Al3Sc in Pm-3m, I migration by the interstitial mechanism, at rest I takes a site of Al and pushes that atom out, at the highest saddle for diffusion in three dimensions, I next to 6 Al and 2 Sc, host Al displaced off the lattice sites / r2SCAN / shortest I-Al distance: 2.56 Å / shortest I-Sc distance: 2.82 Å / distance of I from the nearest ideal Al site (a vacated one): 1.52 Å